Pm-3m VIr3(100) on Pm-3m SrTiO3(100) by r2SCAN+rVV10 (remark: this method failed a lab check: work of separation) -> work of separation 3.77 J/m²
BN/antimonene vdW heterojunction by r2SCAN+rVV10 with HSE06 band edges -> electron barrier from the lower sheet into the upper 2.27 eV
orthorhombic Cu2GeTe3(010) with an orthorhombic TaNi3(010) overlayer by r2SCAN+rVV10 -> work of separation 2.55 J/m², shortest distance across 2.44 Å, contact potential 0.129 eV
orthorhombic AuSn4(010) with a cubic TiN(100) overlayer, lattice match 3 by r2SCAN+rVV10 -> work of separation 0.914 J/m², shortest distance across 2.28 Å, contact potential -1.45 eV
cubic ZnSe(100)/tetragonal ZnGa2Se4(100) by r2SCAN+rVV10 with HSE06 band edges -> valence offset (film less substrate) 0.120 eV, conduction offset (film less substrate) 0.0334 eV
Pm-3m HoHg(110) on R-3c AlF3(01-12) by r2SCAN+rVV10 (remark: this method failed a lab check: work of separation) -> work of separation 1.03 J/m²
trigonal SrMg2Sb2(10-11)/orthorhombic Te2SO7(010) by r2SCAN+rVV10 with HSE06 band edges -> valence offset (film less substrate) 4.52 eV, conduction offset (film less substrate) 0.987 eV
tetragonal HgI2(001)/cubic Rb2SnCl6(100) by r2SCAN+rVV10 with HSE06 band edges -> valence offset (film less substrate) 0.524 eV, conduction offset (film less substrate) -1.48 eV